{"compound": "clean Si(001)-(2×1) capped with a single atomic layer of Ge", "system": "reaction Si2H6(g) → SiH3* + SiH3* (dissociative adsorption; the two halves go to neighbouring atoms of two dimers in one row) at whichever two nearby dimer atoms give the lowest path (bare Ge and bare Ge), 2.36 nm² surface cell", "method": "RPBE//r2SCAN+rVV10", "remark": "r2SCAN+rVV10 missed its lab check on barriers; a lower path may exist", "activation barrier (from the adsorbed state) [eV]": 0.89, "transition-state energy (relative to the separated reactants) [eV]": 1.09, "reverse barrier [eV]": 1.92, "overall barrier (largest rise from any state to a later one) [eV]": 1.09}
{"compound": "diamond cubic Si", "space_group": "Fd-3m", "system": "Co on Si's site, charge 0, spin 1/2, about C3v symmetry, nucleus: Co with 4 Si at 2.31 to 2.33 Å, part of the defect and with the most spin", "method": "PBEsol on HSE06 geometries", "remark": "transition-metal guests' couplings missed their lab check; not fully relaxed; another electronic state than HSE06's; may be spin-contaminated; the orbital term is left out, and may be large", "isotropic ⁵⁹Co hyperfine coupling a [MHz]": -20.4, "axial ⁵⁹Co hyperfine coupling b (A∥ = a + 2b) [MHz]": 76.4}
{"compound": "a-In–Ga–Zn–O with cation ratio In:Ga:Zn = 1:1:2", "system": "Zn atom (bonded to 4 O at 1.88 to 2.07 Å), undefected host, quenched structure no. 2", "method": "LAK on r2SCAN geometries", "remark": "such values missed their lab check; a learned potential made the glass", "quadrupole coupling C_Q of ⁶⁷Zn [MHz]": 23.5}
{"compound": "gaseous SnH(NH3)", "system": "name: amminehydridotin", "method": "ωB97M-V//ωB97X-D3(BJ)", "remark": "not checked against measurements", "adiabatic electron affinity (the anion is in loosely held pieces) [eV]": 0.67}
{"compound": "fluorinated silicate glass (SiOF) containing 7 at.% F (Si36F8O68 cell)", "system": "reaction Si-F + HBr → Si-Br + HF of one molecule with one Si-F bond, attack at a single representative 1.58 Å bond, on a four-coordinate Si with F at 1.58 Å and O at 1.60, 1.60 and 1.63 Å, departing F bound to 1 Si", "method": "rev-vdW-DF2 on r2SCAN+rVV10 geometries", "remark": "the same calculation in r2SCAN+rVV10 missed its lab check on reaction energies; the glass is a bond-switching model", "reaction energy (from the free gas and the empty glass, with the by-product removed to the gas, negative if favourable) [eV]": 0.72}
{"compound": "bixbyite In2O3", "system": "Ge_{i}, most stable configuration on the diffusion path", "method": "r2SCAN", "remark": "a rival form or path lies close; not checked against measurements", "relaxation volume (charge +2, Fermi level at the valence band top) [Å³]": 16.9, "relaxation volume (charge +2, Fermi level at the conduction band bottom) [Å³]": 27.7}
{"compound": "CH3CHCH(ads) → CH3CCH(ads) + H(ads) on the Ru(10-11) surface", "method": "harmonic transition-state theory on rev-vdW-DF2", "remark": "this method missed its lab check on barriers", "log10 of the forward rate constant in s⁻¹ (200 °C)": 12.1, "log10 of the forward rate constant in s⁻¹ (300 °C)": 12.3, "log10 of the forward rate constant in s⁻¹ (400 °C)": 12.4, "log10 of the backward rate constant in s⁻¹ (300 °C, per site at unit coverages)": 5.6}
{"compound": "low-density a-InGaZnO4 model with ρ = 4.75 g·cm⁻³", "system": "O atom (bonded to 2 Ga and 1 Zn; 2.92 Å from the defect) at an O vacancy (charge +2; the missing O was bonded to 2 In and 1 Ga; nearest metals In at 2.1 Å, In at 2.3 Å, Ga at 2.7 Å, Ga at 3.3 Å and Ga at 3.9 Å)", "method": "r2SCAN", "remark": "such values missed their lab check; a learned potential made the glass; the sign means little, as η is near 1", "quadrupole coupling C_Q of ¹⁷O [MHz]": -4.83, "field-gradient asymmetry η": 0.98}
{"compound": "a 6-atom Mo cluster on Co(0001)", "system": "lowest flat-lying form", "method": "RPBE", "shortest Mo-Mo distance within the cluster [Å]": 2.25, "shortest distance to a surface Co atom [Å]": 2.48, "net Bader charge on the cluster [e]": 0.86, "net Hirshfeld spin moment on the cluster [μB]": 0.5, "adhesion energy against the free cluster frozen in this shape (positive if bound) [eV]": 11.84}
{"compound": "Rh(acac)3–O2–NH3 thermal ALD process for Rh on Rh(111)", "system": "doses: 10 Pa for 2 s then 100 Pa for 10 s then 100 Pa for 10 s, with 5 s purges, acac: acetylacetonate", "method": "a mean-field microkinetic model on r2SCAN+rVV10//rev-vdW-DF2 (worse than guessing on published processes)", "remark": "this model missed its lab check; the model has no sink for the precursor's carbon, so any that stays limits growth; the slab's lower magnetic state isn't used; no growth of Rh, with solid C favoured; that may be false, as this functional puts deposition too far uphill", "net Rh growth per cycle (100 °C) [atoms/nm²]": 0.00}
{"compound": "F occupying the oxygen site in amorphous 1:3:6 In-Ga-Zn oxide", "system": "charge state +1, F⁻ ion bound to Ga (1.86 Å), Zn (2.02 Å) and Zn (2.34 Å)", "method": "r2SCAN", "remark": "a learned potential made the glass; a lower form of another sort isn't counted", "highest harmonic wavenumber of the defect's atoms, with the host held [cm-1]": 471, "Bader charge of that F [e]": -0.79}
{"compound": "a-In–Ga–Zn–O with cation ratio In:Ga:Zn = 1:2:1", "system": "Ga atom (bonded to 4 O; 2.95 Å from the defect) at interstitial H (charge +1; as a hydroxyl; nearest metals Ga at 2.5 Å, In at 2.7 Å, Zn at 2.7 Å, In at 2.9 Å and Ga at 2.9 Å)", "method": "r2SCAN", "remark": "such values missed their lab check; a learned potential made the glass", "quadrupole coupling C_Q of ⁷¹Ga [MHz]": 13.6, "field-gradient asymmetry η": 0.26}